First-principles data

Within r2SCAN, tetragonal Ba4PtGa4 (P42/nmc, No. 137) is found to have an energy of formation of -0.56 eV/atom.